Crystal  Space group  Method  Average distance from the Cs site to its 10 nearest neighbors [angstrom]
Cs2Te5  C2/m  DFT (r2SCAN)  4.045